rev-vdW-DF2 on r2SCAN+rVV10 geometries gives the reaction Si-N + NH3 → Si-NH2 + H-N of one molecule with one Si-N bond in glassy Si₄O₅N₂ (one representative 1.71 Å bond, attacked Si coordinated by 1 O and 3 N, leaving N by 3 Si at 113° and 119° to that bond) (remark: not checked against measurements; a learned potential made the glass; other bonds change too) an energy of the molecule beside the bond before it reacts (relative to the free gas and the empty glass) of -0.49 eV.